Calculated properties

[PBEsol] FeNi₇ (Cmmm): first-shell Fe bond distance (max.) = 2.458 Å
[PBE] Co₃Rh (P-6m2): formation enthalpy = 0.1 eV/atom